Calculations on polar orthorhombic (Pca21) Hf0.5Zr0.5O2 with Ba on 6.25% of the cation sites and compensating vacancies on 3.12% of the O sites ((001) film at -2% biaxial strain, one quasi-random Hf15Zr15Ba2O62 cell, single domain, axis 1 the long one and 3 along the polarization as counted from fluorite) with PBEsol (remark: not checked against measurements) yield a C11 of 391 GPa, a C22 of 316 GPa, a C33 of 347 GPa, a C23 of 121 GPa, a C13 of 126 GPa and a C12 of 166 GPa.

Calculations on gaseous SiH2(CO) (name: carbonyldihydridosilicon) with binary-encounter-Bethe (BEB) theory on Hartree-Fock orbitals with an ωB97M-V threshold (remark: not checked against measurements) yield a 70 eV total electron ionisation (EI) cross-section of 6.87 Å², a 100 eV total electron ionisation (EI) cross-section of 6.55 Å², a 200 eV total electron ionisation (EI) cross-section of 5.08 Å², a 500 eV total electron ionisation (EI) cross-section of 2.95 Å² and a 1000 eV total electron ionisation (EI) cross-section of 1.78 Å².

Calculations on the reaction H(g) + CH3* → CH4(g) (abstraction by a radical) at a surface Si atom on 4H-polytype SiC(0001) otherwise covered by H (adjacent Si-H group, surface supercell of 0.98 nm²) with HSE06-D3(BJ)//r²SCAN+rVV10 (remark: not checked against measurements) yield an E_ads of the unreacted molecule (negative = bound) of -0.02 eV, an energy of the separated products relative to the separated reactants of -0.75 eV, an E_rxn with the gaseous product still adsorbed, relative to the separated reactants of -0.89 eV and a desorption energy of the volatile product of 0.14 eV.

With RPBE//rev-vdW-DF2, we obtain for beta1-V2H (remark: not checked against measurements) a heat of formation of -0.10 eV/atom.

With RPBE, we obtain for an adsorbed molybdenum cluster of 6 atoms on the clean Ti-terminated TiN(111) surface (lowest total energy among the structures sampled, no cluster-surface reaction) (remark: the same calculation in r2SCAN+rVV10 missed its lab check; a larger cell may hold a lower, longer shape; the slab's magnetism may be an artefact) a formation energy per metal atom (reference: bulk metal) of 0.77 eV, a binding energy per atom relative to free atoms (positive = bound) of 4.88 eV, an E_4 + E_2 − EN (adsorbed clusters, N the total number of atoms) of 0.74 eV and an E_3 + E_3 − EN (adsorbed clusters, N the total number of atoms) of 1.22 eV.

With PBEsol, we obtain for Ruddlesden-Popper Ba3Zr2O7 (stress-free, space group Cmcm, the ideal Ruddlesden-Popper cell's axes a ≤ b) (remark: functionals give different space groups) a length of lattice vector a of 4.182 Å, a unit-cell edge length b of 4.182 Å, a lattice parameter c of 21.642 Å and a Vf.u. of 189.22 Å^3.

With r²SCAN on PBEsol geometries, we obtain for amorphous Ir80N20 (melt-quenched) (remark: some light atoms bonded to each other; a learned potential made the glass) an approximate fraction of the projected DOS at the Fermi energy on Ir atoms of 96 % and an approximate fraction of the projected DOS at the Fermi energy on N atoms of 4 %.

Calculations on a free pair of neutral argon and potassium atoms (lowest state found, a positive value means K is the positive end of the dipole) with scalar-relativistic r²SCAN yield a dipole at 1.6 Å internuclear separation of 0.22 D, a dipole at 1.8 Å internuclear separation of -0.47 D, a dipole at 2 Å internuclear separation of -1.21 D, a dipole at 2.2 Å internuclear separation of -1.74 D, a dipole at 2.4 Å internuclear separation of -2.06 D and a dipole at 2.6 Å internuclear separation of -2.18 D.

With LAK on r²SCAN geometries, we obtain for an H atom (neighbours Ga at 1.77 Å (which has 4 O); nearest O at 1.86 and 2.54 Å) at interstitial H (charge 0; as H on metal; nearest metals Ga at 1.8 Å, Ga at 2.3 Å, Ga at 2.7 Å, Ga at 3.0 Å and Ga at 3.0 Å) in amorphous Ga2O3 (a-Ga2O3) (remark: a learned potential made the glass; this form is never the stable one in HSE06) a Fermi contact term of the ¹H hyperfine interaction of 907 MHz, a principal value of A(¹H) with the smallest magnitude of 899 MHz, a principal hyperfine parameter Aii of ¹H (second largest in magnitude) of 908 MHz and a strongest principal hyperfine coupling to the hydrogen-1 nucleus of 916 MHz.

Calculations on a C atom (in C6H19BHfN3O2; bonded to 3 H and N; one of 6 alike) of the adsorbed product of the step B-O-H* + Hf(NMe2)4 → B-O-Hf(NMe2)3* + HNMe2 (earlier: BCl3 binds at O-H and loses Cl as HCl, then H2O replaces the grafted group's Cl with OH, releasing HCl (twice)) on α-cristobalite SiO2(101) with 4.9 Q³ silanols/nm² (at a coverage of 0.61/nm²) with HSE06 ΔSCF on r²SCAN+rVV10 geometries (remark: not checked against measurements; the product may have lower forms) yield a C 1s binding energy shift relative to C bonded to 3 H and one N in gas-phase TDMAH of -0.23 eV.

Calculations on a native Rh interstitial in Rh2Si (Pnma) with RPBE + transition-state theory with r²SCAN vibrations (remark: the same calculation in r2SCAN missed its lab check on diffusion in compounds) yield a lg D of the migrating defect in the [100] direction (a axis), D in cm² s⁻¹, 300 °C of -6.4.

With ωB97M-V//ωB97X-D3(BJ), we obtain for the gas-phase ion-pair formation e⁻ + CuCl(py) → Cu(py)⁺ + Cl⁻ + e⁻ (py: pyridine) (remark: not checked against measurements) a thermochemical threshold at 0 K of 6.79 eV.

With RPBE + transition-state theory with r²SCAN vibrations, we obtain for the La adatom on the Si-terminated LaSi2(112) surface (ThSi2 structure) (ideal surface with the energetically preferred termination) (remark: the same calculation in r2SCAN missed its lab check on pure metals' adatoms; a lower path may exist; uses lower magnetic states in which it wasn't relaxed; this ideal face wouldn't be stable in equilibrium) a log10 of the surface-defect hopping diffusivity in cm²/s at 300 °C, parallel to [-110] of -26.9, a lg(δD) for surface mass transport parallel to [-110], δD in cm³/s, T = 100 °C, stoichiometric crystal of -86.2, a lg(δD) for surface mass transport parallel to [-110], δD in cm³/s, T = 300 °C, stoichiometric crystal of -59.0 and a lg(δD) for surface mass transport parallel to [-110], δD in cm³/s, T = 400 °C, stoichiometric crystal of -51.5.

With HSE06 on r²SCAN geometries, we obtain for an O atom (bonded to 3 In at 2.09 to 2.17 Å) in non-crystalline In–Ga–Zn oxide with [In]:[Ga]:[Zn] = 3:2:1 (defect-free quenched configuration #1) (remark: such values missed their lab check; a learned potential made the glass) a C_Q(¹⁷O) of 3.71 MHz.

Calculations on interstitial H in a-InGaZnO4 at a reduced density of 4.75 g/cm³ (168-atom model no. 6) with r²SCAN + transition-state theory (remark: a learned potential made the glass; not checked against measurements) yield a hydrogen/deuterium diffusion coefficient ratio, DH/DD, at 100 °C of 2.1, a hydrogen/deuterium diffusion coefficient ratio, DH/DD, at 200 °C of 1.8, a hydrogen/deuterium diffusion coefficient ratio, DH/DD, at 300 °C of 1.6 and a hydrogen/deuterium diffusion coefficient ratio, DH/DD, at 400 °C of 1.6.

With r2SCAN, we obtain for an O atom (bonded to 2 Ga and 1 Zn; 2.88 Å from the defect) at an O vacancy holding one H (charge +1; as H on metal; the missing O was bonded to 2 Ga and 2 Zn; nearest metals Ga at 1.8 Å, Zn at 2.1 Å, Ga at 2.4 Å, Zn at 2.6 Å and Ga at 3.4 Å) in amorphous Ga-Zn-O with Ga:Zn = 2:1 (remark: not checked against measurements; a learned potential made the glass; without the cell's charged background, about 0.2 eV higher per unit of positive charge; with the core hole its sign may differ) an initial-state O 1s core-level binding energy shift relative to the O average in the defect-free film of 0.00 eV and an initial-state ΔBE(O 1s) vs. the same atom without the defect of -0.08 eV.